Computed values

Formula	Space group	Theory	C_abs/V of a small sphere in water (400–700 nm) [μm²/μm³]	C_abs/V of a small sphere in water (700–1350 nm) [μm²/μm³]
PtZnAl4	I41/amd	r2SCAN	18	4.9